Simulation summary

compound, symmetry, system, method, remark, result
gold, Fm-3m, "freestanding 1.19-nm-thick (111)-oriented thin film, 5 layers of atoms, upper face decorated with ordered chlorine adatoms (6.8 nm⁻²), J ∥ [1-21], T = 300 K", PBEsol + non-self-consistent spin-orbit coupling on rescaled r2SCAN geometries, not checked against measurements; the adsorbed atoms are so close that they probably repel and overlap, ballistic conductance per unit width for a Fermi level shift of -0.2 eV 11.1 G₀/nm; ballistic conductance per unit width for a Fermi level shift of -0.1 eV 11.1 G₀/nm; ballistic conductance per unit width for a Fermi level shift of +0.1 eV 11.2 G₀/nm; ballistic conductance per unit width for a Fermi level shift of +0.2 eV 11.2 G₀/nm
amorphous Si₃N₄ with surface NH₂ (4.3 nm⁻²) and NH (4.3 nm⁻²), -, "band of the bend of NH bonded to two Si (one mode per cell) at the reacting site before the step N-H* + SiMe3(NMe2) → N-SiMe3* + HNMe2, lateral cell size 1.2 nm²", rev-vdW-DF2, "not checked against measurements; one small patch, and a learned potential made the glass", infrared intensity per cell for polarization perpendicular to the surface 1.2 km/mol
bixbyite indium oxide, Ia-3, "mercury at the indium position (Hg_In), charge 0, spin 1/2, on the In site with 6 O at a mean 2.19 Å, about C2 symmetry, nucleus: Hg with 4 O at 2.13 to 2.25 Å, part of the defect, 2.13 Å from the atom with the most spin", DD-PBE0 on HSE06 geometries, -, net unpaired spin inside the atomic Voronoi polyhedron 0.211 electrons
surface obtained by adding 12.6 F atoms per nm² to bare Al(100), -, "recoil ejection of AlF from the surface, kick along the outward normal to the group AlF as a whole with ligands that it shared with its neighbours, which has 5 Al-F, 2 Al-Al and 1 F-Al bonds to the surface and whose Al lies 1.16 Å below the highest atom, 1.27 nm² cell at 0 K, one trajectory after a recoil of 13.35 eV", r2SCAN molecular dynamics, -, sphere-integrated magnetic moment on the AlF fragment after 7.27 fs 0.00 μ_B; sphere-integrated magnetic moment on the AlF fragment after 15.98 fs 0.00 μ_B; sphere-integrated magnetic moment on the AlF fragment after 24.77 fs 0.00 μ_B; sphere-integrated magnetic moment on the AlF fragment after 36.08 fs 0.00 μ_B; sphere-integrated magnetic moment on the AlF fragment after 47.72 fs 0.25 μ_B; sphere-integrated magnetic moment on the AlF fragment after 59.19 fs 0.32 μ_B
wurtzite ZnO containing 4.17 at.% cobalt relative to total cations, -, "zero pressure, one Zn₄₆Co₂O₄₈ SQS", PBEsol, not checked against measurements, cell parameter a 3.228 Å; c-axis length 5.214 Å
amorphous Ga2O3, -, "O atom (neighbours Ga at 1.89 Å (which has 3 O), Ga at 1.91 Å (4 O), Ga at 1.92 Å (4 O); 3.58 Å from the defect) at an O vacancy holding one H (charge 0; as H on metal; the missing O was bonded to 4 Ga; nearest metals Ga at 1.7 Å, Ga at 2.2 Å, Ga at 2.2 Å, Ga at 2.3 Å and Ga at 3.4 Å)", r²SCAN, a learned potential made the glass; this form is never the stable one in HSE06, integrated s spin density within the atom's PAW sphere 0.010 electrons; p-projected spin density integrated over the atomic PAW sphere 0.055 electrons
reaction Zr(CH3CH(CH2)CH3)Cl3* → Zr(CH3C(CH2)CH3)Cl3* + H* on Al-terminated D023-ZrAl3(110), -, -, r2SCAN+rVV10//rev-vdW-DF2, this method puts whole depositions too far uphill, ΔE of reaction with adsorbates at infinite separation 0.06 eV
a Si dangling bond (backed by two Si and one O) near the interface of HfSiO4 on Si(001), -, "0.7 Å into the Si from interface 1, the upper (001) face of Si against HfSiO4, total charge -1, reaction: Si-H → H in one of that atom's back bonds", HSE06 + transition-state theory with a kT/h prefactor, "one path at one site in one model; a carrier stays in the bands, so the reacting atoms have another charge; this method missed its lab check", log10(k_f/s⁻¹) with zero-point energy correction at 125 °C -12.2; log10(k_f/s⁻¹) with zero-point energy correction at 400 °C -1.7
extra Ba atom in porous organosilicate glass (SiCOH) with two methyl groups to three Si, -, "q = 0, average of the lowest-energy sites of the cells", r²SCAN, not checked against measurements; the glass is a bond-switching model, incorporation energy with respect to bulk Ba -0.15 eV; formation energy with μ_Ba set to the energy of an isolated Ba atom -2.16 eV
monoclinic hafnium oxide, -, "hydrogen–yttrium defect pair (Hᵢ–Y_Hf), N↑ − N↓ equivalent to 1 μB at q = -1 and 0 μB at q = -2, higher-lying local minimum at q = -1", r²SCAN, one charge is never the lowest (negative U); the pair isn't bound at some charges; this method missed its lab check, (2-/-) charge transition level above the VBM 2.11 eV; (2-/-) charge transition level below the CBM 2.48 eV
wurtzite GaN, P63mc, "Be on Ga's site next to interstitial F, charge -1, Cs symmetry, local vibrational mode: the 4th highest of 7, in a phonon gap", r²SCAN, "its lab check passed, but had no case like this", change in harmonic vibrational frequency upon ¹⁵N labeling of one ¹⁴N located 1.81 Å from the Be of the defect -2.3 cm-1
unfunctionalized RuAl(110), -, "ordered monolayer of the alcohol C18H38O (R-OH → RO* + ½ H2, R = octadecyl), 3.99 molecules/nm², 1 per cell", rev-vdW-DF2, this kind of calculation missed its lab check; r2SCAN+rVV10's magnetism here may be an artefact, "film thickness from the topmost atom of the uncoated substrate to the topmost atom of the monolayer, ignoring hydrogen 17.7 Å"
Rh(CH₂CHCH₂)(CO)₂ on the Al/Rh-terminated (110) surface of RhAl at an initial C₂H₅ coverage of 4.0 nm⁻², -, simulation cell of 1.01 nm² in the surface plane, rev-vdW-DF2, "the layer rearranges into a higher form than its reference, and a lower one may exist", "q_Bader(ads) -0.69 e; work function change upon adsorption, ΔΦ -0.20 eV; maximum harmonic vibrational wavenumber of the adsorbate 3150 cm-1"
ordered Hf₀.₅Zr₀.₅O₂, Pc, "vacancy–yttrium defect pair (V_O–Y_Zr), polar orthorhombic phase, Hf and Zr in alternate (001) planes, charge +2, spin 1/2, on the O site with 1 Hf and 2 Zr at a mean 2.11 Å, about C1 symmetry, nucleus: O with 2 Hf at 2.06 to 2.34 Å, 1 Zr at 2.18 Å and 1 O at 2.30 Å, 2.3 Å from the atom with the most spin", HSE06, -, ¹⁷O principal hyperfine coupling constant (smallest in magnitude) 14.1 MHz; oxygen-17 hyperfine interaction tensor eigenvalue with the middle absolute value 15.3 MHz; ¹⁷O A-tensor eigenvalue of largest magnitude -169 MHz; core-polarisation term of the isotropic ¹⁷O HFCC 52.8 MHz
C_Al near the a-Al₂O₃/a-InGa₃Zn₂O₈ interface, -, "0.6 Å into the amorphous InGa3Zn2O8 from interface 1, at a site bonded to 5 O, Fermi level at the VBM of amorphous InGa3Zn2O8, against graphite and fcc Al", HISS, one site in one model; not converged with the cell's size; a hybrid's energy for a metal is a doubtful reference; not checked against measurements, E^f (q = +1) 2.82 eV
clean Ge(100)-p(2×2) surface with asymmetric dimers, -, "surface Ge atom (bonded to 3 Ge, and to N of the adsorbate; 0.5 Å below the adsorbate-free surface's top heavy atom; one of 2 alike) beside intact adsorbed Sn(NMe2)4, at a coverage of 0.78/nm²", PBEsol ΔSCF on r2SCAN+rVV10 geometries, "its lab check passed, but had no case like this; a 3p hole stands in for the 3d one; at best metastable, as a reacted form is lower", "Ge 3d5/2 binding energy (referenced to the vacuum level of the adsorbate-free surface, calibrated to one measured line) 34.11 eV; Ge 3d5/2 chemical shift referenced to the substrate's own Ge 3d5/2 line 0.28 eV"
tantalum diboride, P6/mmm, "tungsten diffusion via vacancies, Ta-site substitutional–vacancy pair, vacancy also on the Ta site", r²SCAN, not checked against measurements; the ideal crystal is unstable in this method; activation energies built on it missed their lab check, "migration barrier within the (001) plane 5.69 eV; upper bound on the 3D migration barrier 8.17 eV; E_saddle,max (solute hops) − E_min (solute–vacancy pair) 5.13 eV"
wurtzite AlN, P63mc, "Ga on Al's site next to S on N's site, charge 0, spin 1/2, about Cs symmetry, nucleus: N with 3 Al at 1.86 to 1.88 Å and 1 Ga at 1.97 Å, 1.97 Å from the atom with the most spin", HSE06, -, isotropic hyperfine parameter A_iso of ¹⁴N 39.2 MHz; dipolar hyperfine coupling T of ¹⁴N (A∥ = A_iso + 2T) 2.72 MHz; e²Qq/h (¹⁴N) 0.95 MHz; EFG asymmetry parameter η 0.36; net unpaired spin inside the atomic Voronoi polyhedron 0.066 electrons; PAW-sphere s spin population of the atom 0.013 electrons
amorphous In-Ga-Zn-O (In:Ga:Zn = 2:3:1), -, "O atom (neighbours Ga at 1.94 Å (which has 4 O), Ga at 2.00 Å (4 O), In at 2.16 Å (6 O), In at 2.52 Å (6 O); 1.98 Å from the defect) at an O vacancy (charge 0; the missing O was bonded to 1 In and 2 Ga; nearest metals In at 1.6 Å, Ga at 1.8 Å, Ga at 2.1 Å, In at 2.9 Å and In at 3.6 Å), 1 eV broadening applied, energy calibrant: measured ZnO peak", r2SCAN with half a core hole, such values missed their lab check; a learned potential made the glass, O K-edge XANES onset energy at σ = 0.25 Mb 531.77 eV; center of gravity of the O K-edge absorption from 528 to 548 eV 538.61 eV; location of the 1st of 4 maxima in the O K-edge absorption cross-section 534.4 eV; O K-edge absorption peak energy (2nd of 4 peaks) 538.0 eV; hν at O K-edge XAS peak 3 of 4 543.0 eV; O K-edge XANES peak energy (peak 4 of 4) 546.8 eV
lone Ru adatom at a step of V(110) whose edge runs along a close-packed row, -, -, transition-state theory on RPBE with PBEsol's prefactor, the same calculation in r2SCAN+rVV10 missed its lab check on barriers, "jump rate per path parallel to the step at its foot, 25 °C 2e+06 s⁻¹; jump rate per path parallel to the step at its foot, 100 °C 3.4e+07 s⁻¹; jump rate per path parallel to the step at its foot, 250 °C 8.5e+08 s⁻¹; jump rate per path parallel to the step at its foot, 400 °C 5.1e+09 s⁻¹"
amorphous ternary oxide containing indium and zinc in a mole ratio of 1 to 2, -, "10 O atoms (those within 4 Å of the defect) at an O vacancy (charge 0; the missing O was bonded to 1 In and 3 Zn; nearest metals Zn at 1.7 Å, In at 2.4 Å, Zn at 2.4 Å, Zn at 2.7 Å and Zn at 3.0 Å)", r²SCAN, not checked against measurements; a learned potential made the glass, mean initial-state O 1s core-level shift (CLS) in binding energy vs. the same atoms without the defect 0.06 eV
Zn at an Ta site in a-Ni₅₀Ta₅₀, -, site average, RPBE on r2SCAN geometries, not checked against measurements; a learned potential made the glass; only 2 sites gave a value, substitution energy relative to bulk Zn and bulk Ta -0.04 eV
NH2 adsorbed on Mo(110) precovered with 2.3 (EtCp) per nm², -, 1.75 nm² cell, rev-vdW-DF2, this method missed its lab check on clean surfaces; the clean surface's cell may differ in width, shift in adsorption energy vs. the clean surface (positive if weaker) 0.30 eV
bare hexagonal La₂O₃(0001), -, "ordered monolayer of the phosphonic acid C12H27O3P (R-PO(OH)2 → RPO3H* + H*, R = dodecyl, H* on a surface anion)", optB88-vdW on rev-vdW-DF2 geometries, "this kind of calculation missed its lab check; at one density or more, protons moved, so the layer isn't quite the equation's product; at one density or more, includes a rearrangement of the surface", "optimal packing density among 2.99, 3.74 and 4.99 (lowest energy per molecule) 2.99 molecules/nm²"